Compound & Space group & Case & Functional & Remark & Heat of formation [eV atom⁻¹] \\
\hline
SnGe2Si9 & Cm, #8 & - & r2SCAN meta-GGA & - & 0.1 \\
VMoN2 & P3m1, #156 & - & PET-OMat-S (machine-learned potential) & - & -0.8 \\
CdHgS2 & P3m1 & - & RPBE & doubtful: it includes the strain energy of another functional's geometry & -0.3 \\
Ga2AlP3 & I-4m2, #119 & - & PBE+D3 & doubtful: it includes the strain energy of another functional's geometry & -0.5 \\
Ga2TeSe & Cm, #8 & two-dimensional (2D) nanosheet, 1-layer slab & MACE-MPA-0+D3(BJ) (machine-learned potential) & - & -0.4 \\
SnGeCSi5 & Cm, #8 & - & DFT-LDA & doubtful: it includes the strain energy of another functional's geometry & 0.3 \\
InGaSe2 & P63mc & - & PET-OMAD-S+D3(BJ) (machine-learned potential) & - & -0.4 \\
Sn3SiO8 & P2/m, #10 & - & DFT (PBE) & - & -1.8 \\
Zr2TaTiSi8 & C222, #21 & - & r2SCAN meta-GGA & doubtful: it includes the strain energy of another functional's geometry & -0.5 \\
VSe2 & P-3m1, #164 & two-dimensional (2D) nanosheet, 1-layer slab & PBE+D3(BJ) & not the ground state & -0.6 \\
Sc6AlInN8 & P2 & - & DFT-LDA & doubtful: it includes the strain energy of another functional's geometry & -1.9 \\
RbNaLi2O2 & Pmn2_1, #31 & - & DFT (PBEsol) & - & -1.4 \\
LaYSc2O6 & I-42m, #121 & - & vdW-DF-cx & doubtful: it includes the strain energy of another functional's geometry & -3.7 \\
TaNbN2 & P-6m2, #187 & - & PET-OMat-S (machine-learned potential) & - & -1.1 \\
HfZrTiGeO8 & Pmmm, #47 & - & MACE-MPA-0 (machine-learned potential) & - & -3.0 \\
MgCd3O4 & Amm2, #38 & - & PBE+D3(BJ) & doubtful: it includes the strain energy of another functional's geometry & -1.3 \\